trigonal Hf3TaSn2 (P-3m1) by PET-OMAD-S (machine-learned potential) (remark: without LO-TO splitting) => highest phonon wavenumber at q = 0 (without LO–TO splitting) 194 cm⁻¹
tetragonal Pd4Ni4Pt (I4/mmm) by PBEsol => net spin moment 0.51 Bohr magnetons per atom
C4H8N10O8 (P-1), at 3 GPa by r²SCAN+D3(BJ) => calculated bandgap energy 2.74 eV
rhombohedral PbBi2S4 (R-3m), (0001) biaxial strain, ε = -1% by r²SCAN+rVV10 => E_strained − E_unstrained 1.666 meV per atom, direction-averaged in-plane stress σip (positive for tension) -1.000 GPa